Simulation summary

At the r2SCAN level, a Re_Ta center in orthorhombic Ta3N5 (occupying 8f with 6 N neighbours at an average 2.09 Å) shows a nearest-neighbor Re-N distance (charge state +1) of 1.75 Å, a Δr(Re) from the lattice site, q = +1 of 0.13 Å, a nearest-neighbor Re-N distance (charge state 0) of 1.92 Å and a Δr(Re) from the lattice site, q = 0 of 0.06 Å.